Simulation summary

Task: estimate the PET-MAD-S 1.6+D3(BJ) (machine-learned potential) result for Rb4SSe (P4/mmm).
Answer: V/N 40 Å3/atom

Task: estimate the rVV10 result for LuScS2Br2 (Pmm2).
Answer: V/N 27 Å3/atom